Calculated properties

* clean Cu(100) single-crystal surface, ordered monolayer of the phosphonic acid C4H11O3P (R-PO(OH)2 → RPO3H* + ½ H2, R = butyl), 4.51 molecules per square nanometre, with 2 in the computational cell: r²SCAN+rVV10 on rev-vdW-DF2 geometries (remark: not checked against measurements) SAM formation energy per molecule vs the unfunctionalized surface and gas-phase precursor (negative if exothermic) -2.32 eV, WF of the uncoated surface 4.65 eV